r2SCAN-L gives Ga incorporated on the Si sublattice (GaSi) (site 1 of 2) in MoTa2Si2C5 (P3m1, trigonal) (on 1 of 8 sublattice sites) (remark: doubtful: it includes the strain energy of another functional's geometry) a substitution energy E_sub of 0.41 eV.

rVV10 predicts that I incorporated on the Se sublattice (ISe) (site 4 of 4) in Ga2InTeSe2 (P1, triclinic) (on 1 of 12 sublattice sites) (remark: doubtful) has a substitution energy E_sub of 0.60 eV.

vdW-DF-cx gives Y substituting for Zr (site 1 of 4) in Zr5Te6 (P-3m1) (1 in 15) (remark: doubtful: it includes the strain energy of another functional's geometry) a substitution energy E_sub of -0.57 eV.

DFT (r2SCAN) gives Pb substituting for Al in AgAlGeO4 (I-4) (1 in 5) a substitution energy E_sub of 6.73 eV.

DFT (LDA) predicts that Hg incorporated on the Zn sublattice (HgZn) in AlZn2Sr4Si5 (P-6m2, hexagonal) (on 1 of 6 sublattice sites) (remark: doubtful: it includes the strain energy of another functional's geometry) has a substitution energy E_sub of -0.42 eV.

DFT (LDA) predicts that La incorporated on the Y sublattice (LaY) in Ga2PdY3Mg3 (P31m, trigonal) (on 1 of 9 sublattice sites) (remark: doubtful: it includes the strain energy of another functional's geometry) has a substitution energy E_sub of 0.39 eV.

DFT-PBEsol predicts that Co incorporated on the Zn sublattice (CoZn) in spinel zinc gallate (Fd-3m, cubic) (on 1 of 4 sublattice sites) has a substitution energy E_sub of 2.08 eV.

r2SCAN+rVV10 gives Ag substituting for Rh in ScMnRh2 (P4/mmm) (1 in 16) a substitution energy E_sub of 1.17 eV.

PET-OMat-S (machine-learned potential) predicts that Ni substituting for Co (site 3 of 3) in Ti2Co3Sn2 (R3m) (1 in 12) has a substitution energy E_sub of 0.00 eV.

vdW-DF3-opt2 predicts that W incorporated on the Ca sublattice (WCa) in Cd2Ca (P63/mmc, hexagonal) (on 1 of 12 sublattice sites) (remark: doubtful: it includes the strain energy of another functional's geometry) has a substitution energy E_sub of 5.06 eV.

mBEEF gives Br incorporated on the Se sublattice (BrSe) in Bi2Ba5OSe (P4/mmm, tetragonal) (on 1 of 4 sublattice sites) (remark: doubtful: it includes the strain energy of another functional's geometry) a substitution energy E_sub of 0.48 eV.

DFT-PBEsol gives Cu incorporated on the Ag sublattice (CuAg) in Sn5Ag (Fmmm, orthorhombic) (on 1 of 4 sublattice sites) a substitution energy E_sub of 0.06 eV.